Simulation summary

crystal  symmetry  system  theory  remark  result
Cd2HgZnTe4  Pm  -  HSE06 hybrid DFT  -  calculated maximum gap around the Fermi energy 1.142 eV; calculated energy gap between occupied and unoccupied states 1.142 eV
Sb6S2Te7  C2/m  I incorporated on the Te sublattice (I_Te) (site 2 of 4), site fraction 1/21  HSE06 hybrid DFT  doubtful: the cells may differ in a second way, such as a distortion that only some of them made, so their differences needn't come from the stated change  calculated maximum gap around the Fermi energy 0.683 eV